First-principles data

According to DFT (LDA), a neutral Ge vacancy (next to 2 Ge and 2 Sn) in Sn2Ge3 (I41) (30-atom cell, Sn-rich) (remark: doubtful: it includes the strain energy of another functional's geometry) has a defect formation energy of 2.16 eV. According to SevenNet-l3i5 (machine-learned potential), a neutral platinum antisite on the chromium site in Cr₂FePt₉ (P4/mmm, No. 123) (pure-element reservoirs, 48-atom supercell) has a defect formation energy of 1.38 eV. At the hybrid DFT (HSE06) level, a neutral Ru vacancy in Mo2RuAl5 (P4/mmm) (32-atom cell) shows a density of states within about 0.4 eV of the Fermi level of 0.468 states/eV per atom. At the DFT (r2SCAN) level, a neutral rhodium antisite on the magnesium site (12-fold site) in Mg₂ZrRh (C2/m, No. 12) (32 atoms/cell) shows a density of states within about 0.4 eV of the Fermi level of 0.548 states/eV per atom. According to hybrid DFT (HSE06), a (0 1 0) slab of La₆Ru₂Zn (C2/m, No. 12) (film thickness 10.5 Å) (remark: doubtful: it includes the strain energy of another functional's geometry) has a surface energy of 0.73 J/m2. According to r2SCAN+D3(BJ), a 2D form of TiTe (titanium monotelluride) (P4/nmm, No. 129) (2-layer stack) has a mean distance to the nearest neighbour of 2.810 Å, a height between the outermost atoms of 11.23 Å and a mean spacing of the layers of 7.130 Å. At the mBJ level, Ga₃AlSb₂As₂ (Amm2, No. 38) shows a theoretical band gap of 0.81 eV. According to GAM, the (10-10) surface of Hf3PtCu2Zn3 (P-62m) (5.9 Å film) has a work function of 3.53 eV. According to DFT-PBEsol, the (010) surface of TiW2AgAl5 (Fmm2) (6.7 Å film) has a surface energy of 1.88 J/m2. At the DFT (r2SCAN) level, Li substituting for Pd (site 2 of 3) in La2Pd4AgSi3 (P-4m2) (1 in 16) shows a lattice constant a of 4.344 Å, a lattice constant c of 10.11 Å, a mean distance from the doped site to its 4 nearest neighbours of 2.581 Å and a change in volume per atom of 0.241 %. At the HISS level, Nb₂Ni (P4/nmm, No. 129) shows a density of states within about 0.4 eV of the Fermi level of 0.678 states/eV per atom. At the DFT (LDA) level, Mg₂Ir₃Zn₃ (Amm2, No. 38) (remark: doubtful: it includes the strain energy of another functional's geometry) shows an energy of formation of -0.24 eV/atom. At the r2SCAN+D3(BJ) level, a neutral Ti-on-Pt antisite in TiPt2S2Se4 (P-3m1) (36-atom cell, from the pure elements) shows a defect formation energy of -1.89 eV. According to DFT (LDA), a (001)-oriented film of Zn₃In (~8 Å thick, outermost In replaced by Cd) has a theoretical band gap of 0.00 eV. According to DFT-PBEsol, Mg4GaSn5 (P4/mmm) has a lowest optical phonon at the zone centre (negative if imaginary) of 25.80 cm⁻¹. According to DFT (r2SCAN), CoPt₄ (R3̄m, No. 166) has a volume of 14.6 Å³/atom. At the SCAN+rVV10 level, La3Li3Sb4 (I-43d) shows a volume of 24.9 Å³/atom. At the hybrid DFT (HSE06) level, scandium-site tantalum (next to 6 S) in Sc₃GeS₂ (P3̄m1, No. 164) (8.33% Ta doping) shows a density of states within about 0.4 eV of the Fermi level of 0.224 states/eV per atom. According to hybrid DFT (HSE06), In₄GaAs₄Sb (Imm2, No. 44) has a theoretical gap between filled and empty levels of 0.179 eV and a theoretical widest gap near the Fermi level of 0.208 eV. At the PET-OMat-S+D3(BJ) (machine-learned potential) level, BaSrZrS₂Te₂ (Cmcm, No. 63) shows an elastic Debye temperature of 228.2 K. At the DFT-PBEsol level, RhPt₃Sb₈ (R3̄, No. 148) shows an elastic constant C44 of 63.01 GPa, a Poisson's ratio (Hill average) of 0.319, a longitudinal speed of sound in a polycrystal of 4.281 km/s, a transverse speed of sound in a polycrystal of 2.209 km/s and an elastic Debye temperature of 261.8 K. According to hybrid DFT (HSE06), tungsten-site cobalt in SrWO₄ (strontium tungstate) (C2/c, No. 15) (1 of 4 replaced) has a substitution energy of 9.66 eV. According to MS0, Sr5Bi2O2 (P4/mmm) has a volume of 29.3 Å³/atom. At the optB88-vdW level, V₁₅Rh (Pm3̄m, No. 221) shows a density of states within about 0.4 eV of the Fermi level of 1.447 states/eV per atom.